Calculated properties

HfO2 (space group Pca21), N on O's site next to a vacancy of O, in its lowest form at each charge by DD-r2SCAN (remark: not checked against measurements) => ΔV$_{rel}$ (q = +1, E$_{F}$ = E$_{V}$) 1.4 Å3, defect relaxation volume in charge state +1 at E$_{F}$ = E$_{CBM}$ 3.3 Å3, dE_f/dε_∥ ((001) biaxial strain, tension positive, charge state +1, E$_{F}$ = E$_{VBM}$) 39 meV/%, strain sensitivity of the charged-state formation energy at the VBM, q = +1, uniaxial tensile stress along [100], signed per unit tensile strain 9 meV/%
beta-gallium sesquioxide (space group C2/m), Rh-for-Ga substitution (Rh$_{\mathrm{Ga}}$), in its lowest form at each charge by DD-r2SCAN (remark: not checked against measurements) => ΔV$_{rel}$ (q = +2, E$_{F}$ = E$_{V}$) 2.0 Å3, defect relaxation volume in charge state +2 at E$_{F}$ = E$_{CBM}$ 16.3 Å3
Si (elemental silicon), substitutional Tc dopant (Tc$_{\mathrm{Si}}$), in its lowest form at each charge by DD-r2SCAN => ΔV$_{rel}$ (q = -1, E$_{F}$ = E$_{V}$) -0.4 Å3, defect relaxation volume in charge state -1 at E$_{F}$ = E$_{CBM}$ 2.3 Å3, dE_f/dε_∥ ((001) biaxial strain, tension positive, charge state -1, E$_{F}$ = E$_{VBM}$) 3 meV/%, strain sensitivity of the charged-state formation energy at the VBM, q = -1, uniaxial tensile stress along [110], signed per unit tensile strain 1 meV/%
alpha-aluminum(III) oxide (space group R-3c), Nb-for-Al substitution (Nb$_{\mathrm{Al}}$), in its lowest form at each charge by HSE06 (remark: not checked against measurements) => ΔV$_{rel}$ (q = +2, E$_{F}$ = E$_{V}$) 9.5 Å3, defect relaxation volume in charge state +2 at E$_{F}$ = E$_{CBM}$ 25.9 Å3, dE_f/dε_∥ ((001) biaxial strain, tension positive, charge state +2, E$_{F}$ = E$_{VBM}$) -78 meV/%, strain sensitivity of the charged-state formation energy at the VBM, q = +2, uniaxial tensile stress along [100], signed per unit tensile strain -27 meV/%
Ru (elemental ruthenium), substitutional Zr dopant (Zr$_{\mathrm{Ru}}$) by r²SCAN (remark: the same calculation in PBEsol missed its lab check) => V$_{rel}$ 6.9 Å3, dE_f/dε for biaxial strain in the (001) plane, tension positive -168 meV/%, slope of defect formation energy vs. axial tensile strain, uniaxial stress in the [100] direction -62 meV/%
AlN (aluminium nitride), Sr-for-Al substitution (Sr$_{\mathrm{Al}}$), in its lowest form at each charge by r²SCAN (remark: not checked against measurements) => ΔV$_{rel}$ (q = +1, E$_{F}$ = E$_{V}$) 16.5 Å3, defect relaxation volume in charge state +1 at E$_{F}$ = E$_{CBM}$ 23.2 Å3, dE_f/dε_∥ ((001) biaxial strain, tension positive, charge state +1, E$_{F}$ = E$_{VBM}$) -243 meV/%, rate of change of the formation energy with uniaxial-stress tensile strain along [100], q = +1, Fermi energy at the valence band edge, lowest value over orientations -87 meV/%, maximum strain derivative of the defect formation energy over orientations, uniaxial tension along [100], charge state +1, Fermi level at the VBM -86 meV/%
GaN (gallium mononitride), complex formed by a B-for-Ga substitution and a F interstitial (B$_{\mathrm{Ga}}$–F$_{\mathrm{i}}$), in its lowest form at each charge by HSE06 (remark: not checked against measurements) => ΔV$_{rel}$ (q = -1, E$_{F}$ = E$_{V}$) 2.2 Å3, defect relaxation volume in charge state -1 at E$_{F}$ = E$_{CBM}$ -3.9 Å3, dE_f/dε_∥ ((001) biaxial strain, tension positive, charge state -1, E$_{F}$ = E$_{VBM}$) 261 meV/%, strain sensitivity of the charged-state formation energy at the VBM, q = -1, uniaxial tensile stress along [100], signed per unit tensile strain 89 meV/%
Ni (nickel), substitutional Li dopant (Li$_{\mathrm{Ni}}$) by PBEsol (remark: the same calculation in RPBE missed its lab check) => V$_{rel}$ -0.2 Å3, dE_f/dε for biaxial strain in the (111) plane, tension positive 4 meV/%, slope of defect formation energy vs. axial tensile strain, uniaxial stress in the [100] direction 1 meV/%
alpha-quartz SiO2 (space group P3221), C on Si's site next to interstitial Cu, in its lowest form at each charge by HSE06 (remark: not checked against measurements) => ΔV$_{rel}$ (q = +2, E$_{F}$ = E$_{V}$) -14.0 Å3, defect relaxation volume in charge state +2 at E$_{F}$ = E$_{CBM}$ 19.7 Å3
4H-carborundum, In-for-Si substitution (In$_{\mathrm{Si}}$), in its lowest form at each charge by r²SCAN (remark: not checked against measurements) => ΔV$_{rel}$ (q = -1, E$_{F}$ = E$_{V}$) 10.7 Å3, defect relaxation volume in charge state -1 at E$_{F}$ = E$_{CBM}$ 10.4 Å3, dE_f/dε_∥ ((001) biaxial strain, tension positive, charge state -1, E$_{F}$ = E$_{VBM}$) -245 meV/%, strain sensitivity of the charged-state formation energy at the VBM, q = -1, uniaxial tensile stress along [100], signed per unit tensile strain -98 meV/%
tetragonal Al$_{3}$Ti (titanium trialuminide) (space group I4/mmm), F interstitial (F$_{\mathrm{i}}$), D022 structure by r²SCAN => relaxation volume V$_{rel}$ calculated with a supercell of 256 lattice sites 14.0 Å3, shortest defect–Al distance 1.82 Å
anatase titanium(IV) oxide, Ge-for-Ti substitution (Ge$_{\mathrm{Ti}}$), in its lowest form at each charge by HSE06 (remark: not checked against measurements) => defect relaxation volume for q = 0 -2.3 Å3, slope of the defect formation energy versus biaxial strain in the (001) plane (tensile positive) for charge state 0 37 meV/%, strain derivative of the defect formation energy under uniaxial tension along [100], charge state 0 15 meV/%
monoclinic zirconium(IV) oxide (space group P2$_{1}$/c), N interstitial (N$_{\mathrm{i}}$), in its lowest form at each charge by DD-r2SCAN (remark: not checked against measurements) => ΔV$_{rel}$ (q = +1, E$_{F}$ = E$_{V}$) 1.6 Å3, defect relaxation volume in charge state +1 at E$_{F}$ = E$_{CBM}$ 1.9 Å3, dE_f/dε_∥ ((001) biaxial strain, tension positive, charge state +1, E$_{F}$ = E$_{VBM}$) -74 meV/%, strain sensitivity of the charged-state formation energy at the VBM, q = +1, uniaxial tensile stress along [100], signed per unit tensile strain 15 meV/%
AlAs (aluminium arsenide), complex formed by a C-for-As substitution and an O-for-As substitution (C$_{\mathrm{As}}$–O$_{\mathrm{As}}$), in its lowest form at each charge by r²SCAN (remark: the pair may not be bound; not checked against measurements) => ΔV$_{rel}$ (q = -2, E$_{F}$ = E$_{V}$) -51.3 Å3, defect relaxation volume in charge state -2 at E$_{F}$ = E$_{CBM}$ -45.0 Å3, lower bound over defect orientations of the formation energy change per unit tensile biaxial strain in the (001) plane, charge -2, Fermi level at VBM 195 meV/%, biaxial strain coefficient of the defect formation energy ((001) plane, tensile positive), highest value over all orientations, charge state -2, Fermi energy at the valence-band edge 371 meV/%, rate of change of the formation energy with uniaxial-stress tensile strain along [110], q = -2, Fermi energy at the valence band edge, lowest value over orientations 47 meV/%, maximum strain derivative of the defect formation energy over orientations, uniaxial tension along [110], charge state -2, Fermi level at the VBM 185 meV/%
monoclinic HfZrO$_{4}$ (hafnium zirconate) (space group Pc), Be interstitial (Be$_{\mathrm{i}}$), an ordered alloy, in the lowest form on its migration path by HSE06 (remark: a rival form or path lies close; not checked against measurements) => ΔV$_{rel}$ (q = +2, E$_{F}$ = E$_{V}$) 4.7 Å3, defect relaxation volume in charge state +2 at E$_{F}$ = E$_{CBM}$ 8.2 Å3
Ir (iridium), substitutional Sc dopant (Sc$_{\mathrm{Ir}}$) by r²SCAN (remark: the same calculation in PBEsol missed its lab check) => V$_{rel}$ 3.1 Å3, dE_f/dε for biaxial strain in the (111) plane, tension positive -107 meV/%, slope of defect formation energy vs. axial tensile strain, uniaxial stress in the [100] direction -32 meV/%